crystal & symmetry & system & functional & work function [eV] \\
\hline
Au$_{2}$Sc$_{2}$B$_{3}$ (0001) surface & P$\bar{3}$m1, no. 164 & - & r2SCAN & 5.05 \\
GaRh$_{2}$Mg (331) surface & Fm$\bar{3}$m, no. 225 & - & r2SCAN & 4.20 \\
Zr3Ta2Ga3C & Cmcm & (111) surface & r2SCAN & 3.47 \\
GaTaCo$_{2}$ (110) surface & Fm$\bar{3}$m, no. 225 & - & r2SCAN & 4.60 \\
Hf3ZnO & Cmcm & (150) surface & r2SCAN & 3.74 \\
Ni$_{2}$Mn (110) surface & Immm, no. 71 & - & r2SCAN & 4.72 \\
VRe4B3 & I4/mcm & (213) surface & PBEsol & 4.82 \\
Os$_{4}$Ta$_{3}$Li (103) surface & I4$_{1}$/amd, no. 141 & - & r2SCAN & 4.40 \\
TiHfN (010) surface & Pmn2$_{1}$, no. 31 & - & r2SCAN & 3.29 \\
PdY (010) surface & Cmcm, no. 63 & - & r2SCAN & 3.00 \\
Re2N3 & Cmcm & (010) surface & r2SCAN & 6.22 \\
InTm$_{2}$Si$_{2}$ (310) surface & P4/mbm, no. 127 & - & r2SCAN & 3.64 \\